Ba₂Sr₄TiO₈ (space group I4/mmm) was studied in HSEsol (remark: doubtful: it includes the strain energy of another functional's geometry), where its mixing enthalpy with respect to Fm-3m Sr₆TiO₈ and Fm-3m Ba₆TiO₈ equals 31.93 meV atom⁻¹.